We ran r²SCAN on RhSn2 on SiGe(110) and found that its energy per unit interface area is 0.75 J/m2.

We ran r²SCAN on Os on ZnS(001) and found that its energy per unit interface area is 2.45 J/m2.

We ran r²SCAN on the β-Ga$_2$O$_3$ (100)–ScSe interface and found that its energy per unit interface area is -3.30 J/m2.

We ran r²SCAN on the Si (111)–CoSi$_2$ interface, with B segregated at the interface and found that its energy per unit interface area is 0.92 J/m2.

We ran r²SCAN on RuGa on ZnO(0001) and found that its energy per unit interface area is 1.50 J/m2.

When the β-Ga$_2$O$_3$ (001)–GdSi interface is calculated with r²SCAN, the energy per unit interface area is -2.84 J/m2.

We ran r²SCAN on PdCu on Si(001) and found that its energy per unit interface area is -1.18 J/m2.

We ran r²SCAN on the Si (100)–Lu$_5$Si$_3$ interface, with Pt segregated at the interface and found that its energy per unit interface area is 0.49 J/m2.